Calculated properties

α-cristobalite SiO2(101) surface with 4.9 single silanol groups per nm², band of the C-C stretch of CH bonded to two C and Hf (the lower in wavenumber of 2 such; 2 modes per cell) at the reacting site after the step O-Hf(C5H5)2Cl* + H2O → O-Hf(C5H5)2(OH)* + HCl (earlier: HfCp2Cl2 binds at O-H and loses Cl as HCl), 1.6 nm² cell by DFT (PBEsol) (remark: another conformer than in r2SCAN+rVV10; the product may have lower forms) => average length of the stretching bonds 1.418 angstrom
clean Si(001)-2×1, band of the Si-H stretch of SiH bonded to three Si (one mode per cell) at the reacting site after the step GeH3CH3(g) → GeH2CH3* + H* (at the two atoms of one dimer (bare Si and bare Si)), 2.4 nm² cell by DFT (PBEsol) (remark: the product may have lower forms) => average length of the stretching bonds 1.508 angstrom